With r²SCAN, we obtain for VFe2Pt3 (space group P4/mmm, tetragonal) a V-site μ_spin magnitude (incl. SOC) of 0.00 μ_B, a Fe-site μ_spin magnitude (incl. SOC) of 3.28 μ_B and a net μ_spin (SOC) of 0.00 μB per formula unit.